Computed values

Q: What does DFT-r2SCAN give for an N vacancy with added 2 F near the interface of Al2O3 on Al0.25Ga0.75N(0001) (1.5 Å into the Al0.25Ga0.75N from interface 1, the Ga face, (0001), of Al0.25Ga0.75N against Al2O3) (remark: one site in one model; one charge is only metastable; includes a wider rearrangement of the stack; the defect moves or rebonds away from this site; the same calculation in HSE06 missed its lab check)?
A: The defect transition level (+2/+1) above EV of Al0.25Ga0.75N is -0.72 eV.